DFT results

GGA-PBEsol predicts that TaPt₃ [P4/mmm] has a (ρλ)_avg over directions of 6.518 10⁻¹⁶ Ω m², an in-plane ρ_0 × λ (⊥ c) of 5.219 10⁻¹⁶ Ω m², a ρλ figure of merit for c-axis transport of 12.97 10⁻¹⁶ Ω m², a ν_VRH of 0.334, a polycrystalline P-wave velocity of 4.434 km/s and a speed of sound (shear waves, polycrystal) of 2.216 km/s.
GGA-PBEsol gives hcp Cd (-0.75% axial strain in the [112̄0] direction) (remark: doubtful: two programs disagree under PBEsol) a (ρλ)_avg over directions of 10.98 10⁻¹⁶ Ω m².
GGA-PBEsol gives SrPdAuAg [I4̄m2] a (ρλ)_avg over directions of 17.17 10⁻¹⁶ Ω m², an in-plane ρ_0 × λ (⊥ c) of 17.54 10⁻¹⁶ Ω m², a ρλ figure of merit for c-axis transport of 16.49 10⁻¹⁶ Ω m², a ν_VRH of 0.374, a polycrystalline P-wave velocity of 3.277 km/s and a speed of sound (shear waves, polycrystal) of 1.471 km/s.
GGA-PBEsol predicts that MgAgCu₂ [P4/mmm] has a (ρλ)_avg over directions of 7.721 10⁻¹⁶ Ω m², an in-plane ρ_0 × λ (⊥ c) of 7.617 10⁻¹⁶ Ω m², a ρλ figure of merit for c-axis transport of 7.939 10⁻¹⁶ Ω m², a ν_VRH of 0.331, a polycrystalline P-wave velocity of 4.617 km/s and a speed of sound (shear waves, polycrystal) of 2.320 km/s.
GGA-PBEsol gives Ru2GaP [P4/mmm] a (ρλ)_avg over directions of 12.06 10⁻¹⁶ Ω m², an in-plane ρ_0 × λ (⊥ c) of 10.71 10⁻¹⁶ Ω m², a ρλ figure of merit for c-axis transport of 16.15 10⁻¹⁶ Ω m², a ν_VRH of 0.326, a polycrystalline P-wave velocity of 6.230 km/s and a speed of sound (shear waves, polycrystal) of 3.163 km/s.
GGA-PBEsol gives Zr₂InS [R3m] a (ρλ)_avg over directions of 16.88 10⁻¹⁶ Ω m², an in-plane ρ_0 × λ (⊥ c) of 13.24 10⁻¹⁶ Ω m², a ρλ figure of merit for c-axis transport of 37.50 10⁻¹⁶ Ω m², a ν_VRH of 0.288, a polycrystalline P-wave velocity of 5.213 km/s and a speed of sound (shear waves, polycrystal) of 2.843 km/s.